Simulation summary

Q: What does HSE give for an O vacancy with added 2 H near the interface of Hf0.5Zr0.5O2/SiO2 on Si(001) (0.1 Å into the amorphous Hf0.5Zr0.5O2 from interface 2, the first interface of SiO2 with Hf0.5Zr0.5O2) (remark: one site in one model; the defect moves or rebonds away from this site; includes a wider rearrangement of the stack; a lower state of another sort isn't counted; a lower structure may be missing; not checked against measurements)?
A: The binding energy against dissociation into 2 free H atoms (positive = bound), with charge +2 conserved is 4.51 eV, the energy to remove 2 H atoms to the free-atom limit, Fermi level at the top of the Si valence band is 4.51 eV and the binding energy relative to 2 free H atoms (positive if bound), Fermi level at mid-gap of Si is 5.17 eV.

Q: What does rev-vdW-DF2 give for HCO(ads) → CO(ads) + H(ads) on Al-terminated NiAl(100) (remark: this method missed its lab check)?
A: The Ea from the adsorbed reactant is 1.84 eV.

Q: What does HSE06 on r2SCAN+rVV10 geometries give for a free-standing (001) film of 6 cation layers cut from tetragonal (P42/nmc) Hf0.5Zr0.5O2 (indexed on a 3.6 × 3.6 × 5.2 Å cell, Hf and Zr in alternate planes, with 2 HF taken up on each face per 26 Å² cell) (remark: not checked against measurements; the bare film is only metastable; it may have no barrier to the lower form; only metastable)?
A: The reaction energy per HF taken up by the bare film (negative if exothermic) is -1.416 eV.

Task: estimate the harmonic transition-state theory on optB88-vdW//rev-vdW-DF2 result for the reaction SiCl3N(CH3)2* → SiCl2N(CH3)2* + Cl* on Si/Ti-terminated Ti5Si3(0001) (remark: the same calculation in rev-vdW-DF2 missed its lab check on barriers; the program warned about an electronic state; the saddle is mainly another motion than the bond's breaking).
Answer: log10 kf(200 °C) in s⁻¹ 12.6, log10 kf(300 °C) in s⁻¹ 12.8, log10 kf(400 °C) in s⁻¹ 12.9, lg(k_rev/s⁻¹) at 300 °C, site-normalised, unit coverages -20.7 and log10 γ at 300 °C, γ = reaction probability per gas-surface collision 0.0